{"compound": "*CH3CH(CH3)OH → *CH3C(CH3)OH + *H on PF3*-precovered Ir(111), 2.9 PF3* nm⁻²", "system": "slab area 1.03 × 10⁻¹⁴ cm² per cell", "method": "r2SCAN+rVV10//rev-vdW-DF2", "remark": "the same calculation in rev-vdW-DF2 missed its lab check on clean surfaces' barriers", "activation barrier from the adsorbed reactant [eV]": 0.81, "energy of the transition state less that on the clean surface, both relative to the gas [eV]": -0.07}
{"compound": "silicon (Si)", "system": "selenium–germanium defect pair (Se(Si)–Ge(Si)), spin magnetic moments of 1 and 0 μB in charge states +1 and 0, respectively", "method": "DD-r2SCAN", "remark": "such values missed their lab check", "emission width at 0 K (electron capture at charge +1) [eV]": 0.06, "emission width at 0 K (hole capture at charge 0) [eV]": 0.06}